Computed values

PBE0-D3(BJ) on r²SCAN+rVV10 geometries gives one Cl2 molecule in organosilicate glass (SiCOH) with CH3/Si = 2/3 (Si₂₇C₁₈O₄₅H₅₄ model) (at the limiting aperture of a single model cell, centered 1.57 Å from the closest atom of the undeformed glass, with a nearest contact of 2.40 Å from diffusant Cl to network H) (remark: not checked against measurements; the glass is a bond-switching model; for the intact gas, which may also react with the glass) a barrier to permeation (highest point of the easiest path through the glass, relative to the free gas) of 0.38 eV and a barrier to diffusion (highest point of the easiest path through the glass, relative to the lowest site) of 0.79 eV.

PBE0-D3(BJ) on r²SCAN+rVV10 geometries gives one CO2 molecule in low-density amorphous SiO₂ (at the limiting aperture of a single model cell, centered 3.01 Å from the closest atom of the undeformed glass, with a nearest contact of 3.00 Å from diffusant C to network O) (remark: not checked against measurements; the glass is a bond-switching model; what the saddle joins is unconfirmed; a lower path may be missing; the top is approximate, as no saddle converged) a barrier to permeation (highest point of the easiest path through the glass, relative to the free gas) of -0.29 eV and a barrier to diffusion (highest point of the easiest path through the glass, relative to the lowest site) of 0.16 eV.